With PBEsol on HSE06 geometries, we obtain for a carbon-on-oxygen substitution (C_O) in cubic indium oxide (charge +3, spin 1/2, about C1 symmetry, nucleus: In with 5 O at 2.11 to 2.18 Å, 3.32 Å from the atom with the most spin) (remark: this charge is never the stable one) a C_Q(¹¹⁵In) of 149 MHz and a spin density integrated over the atom's Voronoi cell of 0.102 electrons.